DFT results

Within DFT (r2SCAN), α-Ge$_{3}$N$_{4}$ (-2% biaxial strain in the (0001) plane) is found to have a conduction-band effective mass of 0.27 mₑ.

ordered Zr$_{0.75}$Ti$_{0.25}$O$_{2}$ [Pmm2] was studied in DFT-PBEsol (remark: doubtful), where its conduction-band effective mass equals 2.58 mₑ.

ordered In$_{0.5}$Ga$_{1.5}$O$_{3}$ [Cm] was studied in DFT-PBEsol, where its conduction-band effective mass equals 0.22 mₑ.

In2GaYN4 [Pm] (at 1.5 GPa) was studied in optB88-vdW, where its conduction-band effective mass equals 0.12 mₑ.

ordered Mg$_{0.5}$Cd$_{0.5}$SnO$_{3}$ [R3] (+0.75% biaxial strain in the (10-10) plane) was studied in DFT-PBEsol, where its conduction-band effective mass equals 0.22 mₑ.

KLaTi2O6 [Pmm2] was studied in DFT-PBEsol (remark: doubtful), where its conduction-band effective mass equals 0.60 mₑ.

O1 S3 Tl2 Y2 [Pm] was studied in r2SCAN+rVV10, where its conduction-band effective mass equals 0.63 mₑ.

ordered Rb$_{0.5}$Li$_{0.5}$SrCl$_{3}$ [P4/mmm] (at 3 GPa) was studied in BLYP, where its conduction-band effective mass equals 0.58 mₑ.

W4Se5Te3 [Cm] was studied in PBE+D3(BJ) (remark: doubtful), where its conduction-band effective mass equals 0.42 mₑ.

Within DFT-PBE, Hf1 O6 Pb1 Sr1 Ti1 [Pmm2] (-1.2% uniaxial strain along [100]) (remark: doubtful) is found to have a conduction-band effective mass of 0.80 mₑ.

Within DFT-PBEsol, cubic perovskite PbSnO$_{3}$ is found to have a conduction-band effective mass of 0.24 mₑ.

Within DFT-PBE, HfTi3O8 [Cmmm] (+1.5% biaxial strain in the (010) plane, other dimensions held) (remark: doubtful) is found to have a conduction-band effective mass of 1.10 mₑ.

Within DFT-PBEsol, O3 Sc2 [R-3c] (on the lattice of Y2O3) is found to have a conduction-band effective mass of 2.03 mₑ.

Within DFT-PBE, Bi1 Ga1 In2 O6 [R3] is found to have a conduction-band effective mass of 1.06 mₑ.

Within DFT-PBEsol, ordered Mg$_{0.4}$Cd$_{0.2}$Zn$_{0.4}$Te [Imm2] is found to have a conduction-band effective mass of 0.11 mₑ.

O6 Pb1 Sn1 Ti2 [P4/mmm] was studied in DFT-PBEsol (remark: doubtful), where its conduction-band effective mass equals 0.66 mₑ.